Calculated properties

Within harmonic transition-state theory on r²SCAN+rVV10//rev-vdW-DF2, Cl loss from adsorbed ScCl3 to give ScCl2* and Cl* on the Al/Sc termination of Al3Sc(111) after preadsorption of 5.2 C2H5/nm² (1.16 nm² of surface per periodic cell) (remark: the same calculation in rev-vdW-DF2 missed its lab check on clean surfaces' barriers; the saddle has no imaginary mode on a rigid slab; the layer rearranges into a higher form than its reference, and a lower one may exist; getting through the layer probably has a higher barrier; may be too fast, as any rise to the separated fragments isn't counted) is found to have a lg(k_fwd/s⁻¹) at 200 °C of 5.6, a lg(k_fwd/s⁻¹) at 300 °C of 6.6, a lg(k_fwd/s⁻¹) at 400 °C of 7.3 and a log10 of the unblocked reaction probability per gas-surface encounter at 300 °C (no blocking by the layer) of 0.0.
A C atom (bonded to 3 H and C; 3.2 Å above the adsorbate-free surface's top heavy atom; one of 5 alike) of intact adsorbed W(NtBu)2(NMe2)2 on clean C54-TiSi2(001) slab (adsorption density 0.64 nm⁻²) was studied in r²SCAN ΔSCF on r²SCAN+rVV10 geometries (remark: its lab check passed, but had no case like this; the thin slab distorts; the surface is metastable, as it has a lower form; partly dissociated, with a bond stretched by over 18%; a bond of the surface opens), where its C 1s binding energy (referenced to the Fermi level, calibrated to one measured line) equals 284.44 eV.
Within PBE0-D3(BJ) on r²SCAN+rVV10 geometries, the reaction Si-F + H2S → Si-SH + HF of one molecule with one Si-F bond in fluorinated silicate glass (SiOF) containing 7 at.% F (Si36F8O68 cell) (attack at a single representative 1.58 Å bond, on a four-coordinate Si with F at 1.58 Å and O at 1.60, 1.62 and 1.62 Å, departing F bound to 1 Si) (remark: the same calculation in r2SCAN+rVV10 missed its lab check on reaction energies; the glass is a bond-switching model) is found to have a ΔE_rxn (vs. free molecule + empty glass, by-product removed to the gas phase, negative = favourable) of 0.92 eV.
Within r²SCAN+rVV10, a top Al atom (originally bonded to 3 F and 3 O) carrying 1 hfac (the surface has 1 F fewer) on F-terminated α-Al2O3(0001) (10.2 F/nm²) (1.37 nm² supercell with the surface rebuilt) (remark: the surface has many rebuilt forms, and lower ones may exist) is found to have a distance the Al atom is displaced outwards of 0.04 Å.
Within r²SCAN ΔSCF, an O atom (bonded to 4 Hf at 2.09 to 2.69 Å; 2.5 Å from the defect's centre; 4.3 Å into the monoclinic HfO2(010) from the electrode's outer plane) at interstitial F (1.9 Å into the monoclinic HfO2(010) from the electrode's outer plane) in a stack of m-HfO2(010) clad between Pt(111) electrode layers (remark: atoms' shifts narrowly missed their lab check; one small model of the interface; the shift's zero is unsure by a few tenths of an eV) is found to have an O 1s binding energy minus its mean over atoms 3 to 5.5 Å from the metal in monoclinic HfO2(010) without the defect of -0.05 eV.
Within ωB97M-V/SMD//B3LYP-D4, the aqueous reaction H3PO4 + TiF3(OSi(OH)3) → TiF3(OP(O)(OH)2) + Si(OH)4 (undissociated molecules at 1 mol/L in pure water, no explicit solvent) (remark: checked against only a few measurements) is found to have a G(products) − G(reactants) at 25 °C of 10.4 kJ mol⁻¹ and an electronic reaction energy ΔE of 13.8 kJ mol⁻¹.
Within r²SCAN-D4/SMD//B3LYP-D4, the aqueous-phase oxidation of Al(OH)2(H2O)-SbH2 (a model cluster for AlSb) with H2O2 at the Al-Sb bond (multistep oxidation in 1 M etchant with 3 extra explicit solvent waters) (remark: this method missed its lab check; the change with temperature is unreliable; the metal has fewer neighbors than in many solids, so may react far more easily than its film; the metal may hold too few waters; ωB97M-V's barriers on metals are below measured ones) is found to have a log10 of the per-bond transition state theory rate in s⁻¹ at 80 °C in 1 M etchant of 9.6.
a free-standing (100) film of 7 cation layers cut from tetragonal (P42/nmc) Hf0.5Zr0.5O2 (indexed on a 3.6 × 3.6 × 5.2 Å cell, Hf and Zr in alternate planes, bare) was studied in one-shot HSE06 on r²SCAN+rVV10 orbitals and geometries (remark: not checked against measurements; it may have no barrier to the lower form; only metastable), where its surface energy (mean of both faces) equals 1.56 J/m^2.
Within HSE06 hybrid DFT, Mg on Sc's site next to a vacancy of O in cubic Sc2O3 (Ia-3) (in its lowest form at each charge) (remark: not checked against measurements) is found to have a relaxation volume at charge +1, Fermi level at the top of the valence band of -0.2 Å3, a relaxation volume (charge state +1, electron reservoir at the CBM) of 1.1 Å3, a minimum dE_f/dε over defect orientations for biaxial tensile strain in the (001) plane, q = +1, E_F at the VBM of -6 meV/%, a largest (most positive) strain derivative of the formation energy among defect orientations, (001) biaxial tension, charge state +1, Fermi level at the valence band maximum of 7 meV/%, a strain sensitivity of the defect formation energy under [110] uniaxial tensile stress, signed minimum over orientations (q = +1, Fermi level at VBM) of -27 meV/% and a maximum strain derivative of the defect formation energy over orientations, uniaxial tension along [110], charge state +1, Fermi level at the VBM of 30 meV/%.
two-step (AB) thermal ALD of Mo on single-crystal Mo(111), A = MoO2Br2, B = NH3 (doses: 10 Pa for 2 s then 100 Pa for 10 s, with 5 s purges) was studied in a mean-field microkinetic model on optB88-vdW//rev-vdW-DF2 (worse than guessing on published processes) (remark: this model missed its lab check; a real surface may go on oxidising; saturation is unsure, as dense layers rebuild the surface; no growth of Mo, with solid MoO2 favoured; that may be false, as this functional puts deposition too far uphill), where its net number of Mo atoms deposited per unit area per cycle at 200 °C equals 0.00 atoms/nm², its net number of Mo atoms deposited per unit area per cycle at 300 °C equals 0.00 atoms/nm² and its net number of Mo atoms deposited per unit area per cycle at 400 °C equals 0.029 atoms/nm².
the O interstitial near the amorphous HfO2/monolayer MoS2 interface (0.1 Å into the monolayer MoS2 from interface 1, bonded to 1 S at charge 0, bonded to 1 H + 1 Hf at charge -2) was studied in HSE06+D3(BJ) (remark: one site in one model; a metastable level; this method missed its lab check), where its trap energy above the valence band of 1L MoS2, 0/-1 transition equals 2.02 eV, its E_C − ε(0/-1) for monolayer MoS2 equals 0.10 eV, its Fermi level above the amorphous HfO2 VBM at which charge states 0 and -1 have equal formation energy equals 2.84 eV and its trap level (0/-1) below E_C of a-HfO2 equals 2.71 eV.
A recoiling Si atom in SiO2 (α-quartz structure, bonded to 4 O, 180-atom cell at 0 K, kicked about 3° off the line of one of its bonds, away from that neighbour, 66° from pointing at a bonded neighbour, 68° from the c axis, on a line that passes 1.4 Å from the Si atom 4.7 Å ahead, one trajectory after a recoil of 39.1 eV) was studied in r²SCAN molecular dynamics (remark: may depend on what counts as a vacant site), where its number of oxygen vacancies remaining equals 0.00 and its number of silicon vacancies remaining equals 0.00.
Within DD-r²SCAN, the vacancy–scandium complex (VO–ScHf) in monoclinic HfO2 (No. 14) (oxygen site having 4 hafnium neighbours, mean distance 2.20 Å, excess of spin-up over spin-down worth 1 μB at charge 0 and 0 μB at charge -1, charge 0 relaxed to a metastable form) (remark: the host also self-traps holes; such values missed their lab check) is found to have a 0 K emission peak width (FWHM) for capture of a VBM hole by the -1 charge state of 0.49 eV.
Within vdW-DF2, TDMAH adsorbed on clean Ru(10-10) (coverage 1.09 × 10¹⁴ cm⁻², molecular state) (remark: the same calculation in r2SCAN+rVV10 missed its lab check) is found to have a ΔE_ads (negative means binding) of -2.41 eV.
a shorted capacitor of polar (Pca21) Hf0.5Zr0.5O2 (001) between Al(110) electrodes (8 cation planes thick, ordered alloy, fcc Al strained to fit the film, abrupt single-domain model, polarization counted from cubic fluorite) was studied in LDA on r²SCAN+rVV10 geometries (remark: not checked against measurements; the electrode is strained by up to 6.9%; an electrode reconstructed), where its E_⊥ in the film (normal to the film plane, negative if opposing P) equals 2.4 MV/cm.
Within rev-vdW-DF2, the reaction Al(N(CH3)2)(Cp)* → Al(N(CH3)2)* + (Cp)* on Al/Cu-terminated η2-CuAl(001) (axes b < c < a) is found to have a d(Al–C) at the transition state for the bond being cleaved of 2.56 Å, a magnitude of the imaginary vibrational wavenumber at the saddle point, slab kept rigid of 45 cm-1, a total net Bader charge of the adsorbed species in the TS geometry of -0.62 e and an E_ZPE(TS) − E_ZPE(IS) of -0.03 eV.
K on Ga's site in wurtzite GaN (P63mc) (charge -1, spin 1/2, about Cs symmetry, nucleus: N with 3 Ga at 1.94 to 1.96 Å and 1 K at 2.33 Å, with the most spin) was studied in HSE06 hybrid DFT, where its p contribution to the site's PAW-sphere spin magnetisation equals 0.550 electrons.
Within HISS, a phosphorus substitutional on germanium (PGe) in quartz-type GeO2 (net magnetization 1 μB (q = 0), 0 μB (q = -1)) (remark: one charge is never the lowest (negative U); such values missed their lab check) is found to have a vertical optical emission energy, conduction band to defect, charge 0 before capture of 0.41 eV, an E_abs for electron photoemission to the conduction band from q = -1 (vertical) of 3.23 eV, a vertical luminescence energy for valence-band hole capture, initial defect charge -1 of 3.68 eV and a Franck-Condon photoionization energy for hole release from charge 0 of 6.50 eV.
Within r2SCAN meta-GGA, an In atom (bonded to 5 O; 3.50 Å from the defect) at an O vacancy (charge +2; the missing O was bonded to 3 Ga; nearest metals Ga at 1.9 Å, Ga at 2.1 Å, Ga at 2.4 Å, Ga at 3.1 Å and In at 3.3 Å) in amorphous In-Ga oxide (In:Ga = 1:2) (remark: not checked against measurements; a learned potential made the glass; without the cell's charged background, about 0.2 eV higher per unit of positive charge; with the core hole its sign may differ) is found to have an initial-state ΔBE(In 1s) vs. the In mean in the defect-free film of -0.09 eV and an In 1s binding energy shift in the initial-state approximation, relative to the same atom without the defect of -0.07 eV.
Within PBE0-D3(BJ) on r²SCAN+rVV10 geometries, one CO molecule in GeSe2 with an amorphous structure (lowest-energy solute site in one amorphous cell, centred 3.41 Å from the nearest atom of the solute-free host, minimum solute–host separation r(C–Se) = 3.16 Å) (remark: not checked against measurements; a learned potential made the glass) is found to have an incorporation energy E_inc (free-gas reference, negative means bound) of -0.34 eV.
Within r2SCAN meta-GGA, Mo2C (Pbcn) (ζ-Fe2N-type structure, axes a < c < b, in tension along [100], other stresses relaxed) is found to have a transverse strain ε_[010] under an applied tensile strain of 13.8% of -4.3 %, a transverse strain ε_[010] under an applied tensile strain of 15% of -5.1 %, a transverse strain ε_[010] under an applied tensile strain of 15.3% of -5.7 %, a transverse strain ε_[010] under an applied tensile strain of 15.6% of -6.2 %, a transverse strain ε_[010] under an applied tensile strain of 16.2% of -6.6 % and a transverse strain ε_[010] under an applied tensile strain of 17.5% of -7.3 %.
Within LC-ωPBE-D3(BJ)/SMD//B3LYP-D4, the aqueous cleavage of the Ga-P bond of Ga(OH)2(H2O)-PH2 (a cluster model of GaP) by H3PO4 (3 further explicit waters, etchant at 1 mol/L, a path on which the metal first binds the new group) (remark: this method missed its lab check; the metal has fewer neighbors than in many solids, so may react far more easily than its film; the metal may hold too few waters; ωB97M-V's barriers on metals are below measured ones) is found to have a log10 of the per-bond transition state theory rate in s⁻¹ at 25 °C in 1 M etchant of 2.9.
The recoil ejection of ZnCl2 from the surface of reconstructed OH-terminated amorphous InGaZnO4 after addition of HCl at 6.9 per nm² (ZnCl2 with 2 Zn-Cl bonds to the surface given a translational kick straight out along the normal, its Zn starting 2.13 Å under the highest atom, in a 1.16 nm² cell at 0 K) was studied in HSE06 on r²SCAN geometries (remark: not checked against measurements; a learned potential made the glass), where its unrelaxed removal energy of neutral ZnCl2 (all atoms fixed) equals 2.83 eV.
Nb on Si's site in β-Si3N4 (P63/m) (charge +1) was studied in PBEsol (partly with r²SCAN force constants) + T-matrix (remark: not checked against measurements; the defect's scattering is probably a little low; a charged defect's resonance can depend on the cell's size; this method makes the pure crystal's conductivity far too high), where its lowest resonant phonon-scattering frequency, sharp or broad, from the scattering phase shifts equals 4.2 THz.
A hydroxyl's O at interstitial H (charge +1) in amorphous In-Ga-Zn oxide (In:Ga:Zn = 2:1:3) was studied in LAK with a full core hole on r²SCAN geometries (remark: such values missed their lab check; a learned potential made the glass; some sites include a lasting rearrangement of the glass), where its mean O K-edge NEXAFS onset of the 5 sites having 1 In, 1 Ga and 1 Zn as bonded neighbours (threshold of 0.25 Mb, spectra broadened by 1 eV and calibrated to the experimental peak of ZnO) equals 533.53 eV, its O K-edge absorption onset averaged over the 5 sites bonded to 1 In and 2 Zn (0.25 Mb threshold, 1 eV broadening, calibrated to the measured ZnO peak) equals 533.43 eV, its mean O K-edge absorption onset over the 5 sites bonded to 3 Zn (cross-section threshold 0.25 Mb, 1 eV broadening, calibrated to the measured ZnO peak) equals 533.78 eV, its normalized first moment of the O K-edge absorption spectrum over 528–548 eV (1 eV broadening, calibrated to the measured ZnO peak, 29-site average) equals 539.36 eV, its O K-edge XANES centroid energy (min. of 29 sites, range 528–548 eV, broadening 1 eV, calibrated to the expt. ZnO peak) equals 538.82 eV and its highest O K-edge XAS centroid among 29 sites (528–548 eV window, 1 eV broadening, aligned to the experimental peak of ZnO) equals 539.86 eV.
an In adatom on Rh(111) was studied in transition-state theory on PBEsol (remark: the same calculation in r2SCAN+rVV10 missed its lab check on barriers), where its hopping rate per path in the easiest direction at 25 °C equals 5.4e+10 s⁻¹.
the reaction of HF with SiF3(SiF3) in water to give SiHF3 and SiF4 (non-ionized species at 1 mol·L⁻¹ in pure water, solvent not modeled explicitly) was studied in DLPNO-CCSD(T)/CBS//B3LYP-D4 plus ωB97M-V/SMD solvation (remark: checked against only a few measurements; the continuum hydrates HF too weakly), where its G(products) − G(reactants) at 25 °C equals -169.9 kJ mol⁻¹.
A Zn atom (bonded to 4 O; 2.77 Å from the defect) at an O vacancy holding two H (charge +2; as one H on metal and a hydroxyl; the missing O was bonded to 4 Zn; nearest metals Zn at 1.9 Å, Zn at 2.0 Å, Zn at 2.2 Å, Zn at 2.4 Å and Zn at 2.7 Å) in amorphous In-Zn oxide (In:Zn = 1:5) was studied in r2SCAN meta-GGA (remark: such values missed their lab check; a learned potential made the glass), where its ⁶⁷Zn quadrupolar coupling constant C_Q equals 20.6 MHz and its asymmetry parameter η of the electric field gradient tensor equals 0.80.
Within r2SCAN meta-GGA, an O atom (bonded to 2 In and 2 Ga; 2.38 Å from the defect) at interstitial H (charge -1; as H on metal; nearest metals Ga at 1.7 Å, In at 2.2 Å, In at 2.8 Å, Ga at 2.9 Å and Ga at 3.1 Å) in indium gallium oxide (amorphous, 2 In per 1 Ga) (remark: not checked against measurements; a learned potential made the glass; the structure isn't a minimum in HSE06; usually not the lowest form at this charge; without the cell's charged background, about 0.2 eV higher per unit of positive charge; with the core hole its sign may differ) is found to have an initial-state ΔBE(O 1s) vs. the O mean in the defect-free film of -0.03 eV and an O 1s binding energy shift in the initial-state approximation, relative to the same atom without the defect of 0.04 eV.
Within r²SCAN+rVV10 on r²SCAN geometries, densified a-SiO2 with one extra Co atom (ε_F = E_g/2, referenced to the VBM) (remark: not checked against measurements; the glass is a bond-switching model) is found to have a most stable charge state of 1 e.
Within ωB97M-V/C-PCM//B3LYP-D4, the aqueous cleavage of the Si-Si bond of Si(SiH3)(OH)2-SiH3 (a cluster model of silicon) by HF (4 further explicit waters, etchant at 1 mol/L, an alternative to the lowest path found, associative path) (remark: this method missed its lab check) is found to have an overall free-energy barrier ΔG‡ (25 °C, largest climb from the reactants or any earlier minimum) of 81.0 kJ mol⁻¹.
Within rev-vdW-DF2, SiH2F on the Ni/Si-terminated NiSi(010) surface (b < a < c setting) (remark: this method missed its lab check; a bond is so stretched that an adsorbate may be little more than its pieces; some starts fell apart, so it may be short-lived) is found to have a formation energy relative to HF(g), SiH4(g) and H2(g) of -2.16 eV.